With r2SCAN+rVV10 shifted to the HSE06 gap, we obtain for InCmSe2 (space group R-3m) a refractive index at 589 nm (E ⊥ c) of 3.50 and an index of refraction along c at a wavelength of 589 nm of 3.64.
Calculations on the cesium rubidium manganese chloride Cs2RbMnCl6 (space group I4/mmm) with r2SCAN+U+rVV10 shifted to the HSE06 gap yield a refractive index at 589 nm (E ⊥ c) of 1.75 and an index of refraction along c at a wavelength of 589 nm of 1.62.
With r2SCAN shifted to the HSE06 gap, we obtain for CuOSSb (space group P4/nmm) a refractive index at 589 nm (E ⊥ c) of 4.33 and an index of refraction along c at a wavelength of 589 nm of 4.31.
Calculations on the cesium rubidium gold iodide CsRbAuI (space group R3m) with r2SCAN+rVV10 shifted to the HSE06 gap yield a refractive index at 589 nm (E ⊥ c) of 2.00 and an index of refraction along c at a wavelength of 589 nm of 2.02.
With r2SCAN shifted to the HSE06 gap, we obtain for Ce4ZrO10 (space group R-3m) a refractive index at 589 nm (E ⊥ c) of 2.48 and an index of refraction along c at a wavelength of 589 nm of 2.51.
With r2SCAN shifted to the HSE06 gap, we obtain for Cu3(AsO4)2 (space group P-1) a refractive index at 589 nm in a direction 48° from the a axis of 1.85, a n at 589 nm along the indicatrix axis 34° from the crystallographic c axis of 1.93 and a refractive index at 589 nm in a direction 43° from the a axis of 2.08.
With r2SCAN+rVV10 shifted to the HSE06 gap, we obtain for CsAuNpS3 (space group Cmcm) a refractive index n_a at 589 nm of 3.00, a refractive index n_b at 589 nm of 2.40 and an index of refraction along c at a wavelength of 589 nm of 3.35.
Calculations on K2CaThS4 (space group P2/m) with r2SCAN+rVV10 shifted to the HSE06 gap yield a n at 589 nm along the indicatrix axis 34° from the crystallographic c axis of 2.12, a refractive index n_b at 589 nm of 2.23 and a refractive index at 589 nm in a direction 16° from the a axis of 2.24.
With r2SCAN+rVV10 shifted to the HSE06 gap, we obtain for the palladium tin oxide Pd2SnO6 (space group C2/m) a n at 589 nm along the indicatrix axis 41° from the crystallographic c axis of 2.34, a refractive index at 589 nm in a direction 44° from the a axis of 2.90 and a refractive index n_b at 589 nm of 3.00.
With r2SCAN+rVV10 shifted to the HSE06 gap, we obtain for C6H16N2O10Te2V2 (space group P-1) a n(589 nm) nearly ⊥ ab of 1.85, a refractive index at 589 nm in a direction 15° from the a axis of 1.93 and a refractive index at 589 nm in a direction 19° from the b axis of 2.00.
Calculations on the silver mercury gallium sulfide AgHg2GaS4 (space group I-42m) with r2SCAN shifted to the HSE06 gap yield a refractive index at 589 nm (E ⊥ c) of 2.81 and an index of refraction along c at a wavelength of 589 nm of 2.75.
With r2SCAN+rVV10 shifted to the HSE06 gap, we obtain for the thallium zirconium bromide Tl2ZrBr6 (space group R-3) a refractive index at 589 nm (E ⊥ c) of 2.27 and an index of refraction along c at a wavelength of 589 nm of 2.23.
With r2SCAN shifted to the HSE06 gap, we obtain for BaHAsO4·H2O (space group Pbca) a refractive index n_a at 589 nm of 1.65, a refractive index n_b at 589 nm of 1.66 and an index of refraction along c at a wavelength of 589 nm of 1.66. Experimentally, BaHAsO4(H2O) (phase not stated) has a refractive index of 1.635 (single value). Experimentally, BaHAsO4(H2O)1 (phase not stated) has a refractive index of 1.635 (at 589 nm).
With r2SCAN shifted to the HSE06 gap, we obtain for Na2Cu7O2(SeO3)4Cl4 (space group P-1) a n at 589 nm along the indicatrix axis 41° from the crystallographic c axis of 1.92, a refractive index at 589 nm in a direction 43° from the a axis of 1.99 and a refractive index at 589 nm in a direction 55° from the b axis of 2.03.
Calculations on the potassium indium tantalum chloride KIn2TaCl8 (space group P-1) with r2SCAN+rVV10 shifted to the HSE06 gap yield a refractive index at 589 nm in a direction 55° from the a axis of 1.45, a refractive index at 589 nm in a direction 35° from the b axis of 2.09 and a refractive index at 589 nm in a direction 43° from the a axis of 2.10.
With r2SCAN+rVV10 shifted to the HSE06 gap, we obtain for the yttrium magnesium scandium selenide YMgScSe4 (space group Imma) a refractive index n_a at 589 nm of 2.72, a refractive index n_b at 589 nm of 2.67 and an index of refraction along c at a wavelength of 589 nm of 2.70.
With r2SCAN+rVV10 shifted to the HSE06 gap, we obtain for the cobalt niobium telluride CoNbTe2 (space group P3m1) a refractive index at 589 nm (E ⊥ c) of 4.33 and an index of refraction along c at a wavelength of 589 nm of 3.44.
Calculations on the cesium rubidium actinium chloride Cs2RbAcCl6 (space group C2/m) with r2SCAN+rVV10 shifted to the HSE06 gap yield a refractive index n_b at 589 nm of 1.61, a refractive index at 589 nm nearly normal to the bc plane of 1.61 and a n at 589 nm along the indicatrix axis 7° from the crystallographic c axis of 1.62.
Calculations on the lead selenide PbSe2 (space group Pnnm) with r2SCAN+rVV10 shifted to the HSE06 gap yield a refractive index n_a at 589 nm of 3.76, a refractive index n_b at 589 nm of 2.06 and an index of refraction along c at a wavelength of 589 nm of 3.30.
With r2SCAN shifted to the HSE06 gap, we obtain for Rb3ScCr2S6 (space group C2/m) a n(589 nm, E ⊥ ab) of 2.38, a refractive index n_b at 589 nm of 2.65 and a refractive index n_a at 589 nm of 2.65.
With r2SCAN+rVV10 shifted to the HSE06 gap, we obtain for the barium copper chloride Ba2CuCl6 (space group P21/c) a refractive index n_b at 589 nm of 1.78, a refractive index at 589 nm in a direction 6° from the a axis of 1.82 and a n(589 nm) nearly ⊥ ab of 1.87.
Calculations on the bismuth nickel uranium oxide BiNiUO6 (space group P-3) with r2SCAN+U shifted to the HSE06 gap yield a refractive index at 589 nm (E ⊥ c) of 2.93 and an index of refraction along c at a wavelength of 589 nm of 2.10.
With r2SCAN+rVV10 shifted to the HSE06 gap, we obtain for CsRbEu2Bi2 (space group P4mm) a refractive index at 589 nm (E ⊥ c) of 2.60 and an index of refraction along c at a wavelength of 589 nm of 2.63.
Calculations on CsF4NbNiO2 (space group C2) with r2SCAN+U shifted to the HSE06 gap yield a n at 589 nm along the indicatrix axis 11° from the crystallographic c axis of 1.68, a refractive index n_b at 589 nm of 1.71 and a refractive index at 589 nm in a direction 33° from the a axis of 1.84.
Calculations on CoO8P2Sr (space group C2/m) with r2SCAN+U shifted to the HSE06 gap yield an index of refraction along c at a wavelength of 589 nm of 2.14, a refractive index n_b at 589 nm of 2.28 and a refractive index at 589 nm normal to the bc plane of 2.78.
Calculations on Ba2F6OV (space group Cc) with r2SCAN+U shifted to the HSE06 gap yield a refractive index at 589 nm normal to the bc plane of 1.59, a refractive index n_b at 589 nm of 1.60 and an index of refraction along c at a wavelength of 589 nm of 1.76.
Calculations on Si (space group Cmcm) with r2SCAN shifted to the HSE06 gap yield a refractive index n_a at 589 nm of 3.50, a refractive index n_b at 589 nm of 3.55 and an index of refraction along c at a wavelength of 589 nm of 3.54. Measurements on Si (Fd-3m) find a refractive index of 3.4 (rounded) and a refractive index of 3.42 (at 4000 nm).
Calculations on K3Na2ReO6 (space group C2/m) with r2SCAN shifted to the HSE06 gap yield a refractive index n_b at 589 nm of 2.04, a refractive index at 589 nm nearly normal to the bc plane of 2.04 and a n at 589 nm along the indicatrix axis 4° from the crystallographic c axis of 2.05.
Calculations on Ni2V2O7 (space group C2/m) with r2SCAN+U shifted to the HSE06 gap yield a refractive index at 589 nm in a direction 27° from the a axis of 2.33, a refractive index n_b at 589 nm of 2.43 and a n at 589 nm along the indicatrix axis 15° from the crystallographic c axis of 2.43.
With r2SCAN+rVV10 shifted to the HSE06 gap, we obtain for the yttrium protactinium sulfide YPaS4 (space group C2/m) a refractive index at 589 nm nearly normal to the bc plane of 2.31, a refractive index n_b at 589 nm of 2.69 and a n at 589 nm along the indicatrix axis 6° from the crystallographic c axis of 2.73.
With r2SCAN shifted to the HSE06 gap, we obtain for the promethium neptunium oxide PmNpO4 (space group P4/mbm) a refractive index at 589 nm (E ⊥ c) of 2.24 and an index of refraction along c at a wavelength of 589 nm of 2.21.
Calculations on Ba3CoO9Sb2 (space group P63/mmc) with r2SCAN+U shifted to the HSE06 gap yield a refractive index at 589 nm (E ⊥ c) of 2.00 and an index of refraction along c at a wavelength of 589 nm of 2.01.